Calculated properties

Compound & Space group & System & measured & Functional & Result \\
\hline
SnZrS2Te2 & - & sheet, isotropic in-plane strain of +1.5% & - & r2SCAN meta-GGA & density of electronic states g(E) within roughly 0.2 eV on either side of the Fermi level 0.277 states/eV per atom \\
K2CuAs & Cmcm & - & - & PET-OMAD-S (machine-learned potential) & cell volume per atom 27.0 A^3/atom \\
cubic aluminum phosphide & - & uniaxial strain ε = -1.6% along [110] & - & DFT (PBEsol) & cell volume per atom 20.3 A^3/atom \\
Zn5S2Se2Te & R3m & - & - & DFT (PBEsol) & cell volume per atom 22.2 A^3/atom \\
zinc-blende indium nitride & - & - & InN (P63mc): Vickers hardness 11.2 GPa & DFT (PBEsol) & G_H 53.08 GPa; VRH Young's modulus 141.1 GPa; E − E_WZ 10.70 meV/atom; Poisson's ratio from the Hill-averaged bulk and shear moduli 0.329; Vickers hardness H_V from an empirical formula 8.015 GPa; speed of sound (longitudinal, polycrystalline) 5.481 km s⁻¹ \\
In5GaSb6 & P-4m2 & - & - & PET-MAD-S 1.6+D3(BJ) (machine-learned potential) & bulk modulus 45 GPa \\
Mo2SeTe3 & P3m1 & +2% uniaxial strain along [11-20], other dimensions held & - & HSE06@PBE & computed energy band gap 0.85 eV \\
InGaSTe2 & - & sheet, keeping the InSbSTe2 lattice & - & PET-OMAD-S (machine-learned potential) & softest optical mode frequency at q = 0 (negative if unstable) -54.69 cm⁻¹ \\
copper (Cu) & - & - & C44 75 GPa (cubic, single crystal, 298 K), Poisson's ratio 0.34 (fcc, 298 K), longitudinal speed of sound 4.6 km/s (commercially pure copper M2), transverse speed of sound 2325 m/s (293 K), Debye temperature 310 K (fcc, approximate, temperature dependent) & DFT (PBE) & elastic stiffness constant C44 77.30 GPa; Poisson's ratio from the Hill-averaged bulk and shear moduli 0.340; speed of sound (longitudinal, polycrystalline) 4.847 km s⁻¹; speed of sound (shear waves, polycrystal) 2.386 km s⁻¹; elastic Debye temperature θ_D 347.8 K \\
Cd3Hg3Zn2Se8 & Cmm2 & - & - & DFT (PBE) & computed energy band gap 0.00 eV \\
Sr2HfRuO6 & P4/mmm & - & - & SevenNet-0 (machine-learned potential) & elastic stiffness constant C44 59.16 GPa; Poisson's ratio from the Hill-averaged bulk and shear moduli 0.305; speed of sound (longitudinal, polycrystalline) 6.074 km s⁻¹; speed of sound (shear waves, polycrystal) 3.219 km s⁻¹; elastic Debye temperature θ_D 450.6 K \\
HfSnGeSi3N8 & Pm & - & - & DFT (PBE) & cell volume per atom 12.9 A^3/atom \\